Pt₃Rb₂S₄ in Fmmm, #69, native platinum interstitial (Ptᵢ) by HSE06 => (0/+) CTL above the VBM 0.55 eV, (0/+) CTL below the CBM 1.82 eV
Li₃AlH₆ (lithium hexahydroaluminate) in R-3, #148, (01-12) surface plane, outermost layer LiH₂, subsurface Li by r2SCAN => lowest empty surface level below the bottom of the conduction band 0.17 eV, direction-averaged surface stress (tensile positive) -0.3 N/m
YSc5In6 in Immm, (011) surface, ending in In over Y by r2SCAN => electron work function 3.43 eV
K2NiF4-type strontium orthostannate in I4/mmm, #139, vacancy on the oxygen sublattice (VO), atomic position 4e: 0, 0, 0.16 by r2SCAN with HSE06 band edges (remark: further charges may be stable) => (0/2+) CTL above the VBM 2.83 eV, (0/2+) CTL below the CBM 1.68 eV